First-principles data

## thermal-mode ALD Co on Co(0001) (precursor: Co(CO)₃(NO), co-reactant: H₂O), doses: 10 Pa for 2 s then 100 Pa for 10 s, with 5 s purges
a mean-field microkinetic model on optB88-vdW//rev-vdW-DF2 (worse than guessing on published processes) results
remark: this model missed its lab check; the model has no sink for the precursor's carbon, so any that stays limits growth; unlimited, CVD-like growth from an endless supply of gas, with solid CoN (which is unstable to its elements at 300 °C, and so stands for an impure film) favoured
net Co growth per cycle (200 °C): 0.40 atoms/nm²
net Co growth per cycle (300 °C): 49 atoms/nm²